We ran transition-state theory on r2SCAN+rVV10 (no better than guessing on published processes) on the initial uptake of bis(ethylbenzene)molybdenum after the inhibitor butanal (100 Pa; a full layer wherever it stays) on bare W(110) versus amorphous Si3N4 with 4.3 NH2 and 4.3 NH per nm² (precursor at 10 Pa) (remark: this method missed its lab check on sticking probabilities; first steps on ideal surfaces, not a film's selectivity; one patch of a glass that a learned potential made; the slab has a lower form; this approach missed its lab check on selectivity; uptake on Si3N4 is rough; uptake on W(110) may be too high) and found that its log10 of the uptake rate on W(110) over that on Si3N4 (150 °C) is -1.4, its log10 of the uptake rate on W(110) over that on Si3N4 (250 °C) is -1.1 and its log10 of the uptake rate on W(110) over that on Si3N4 (350 °C) is -0.9.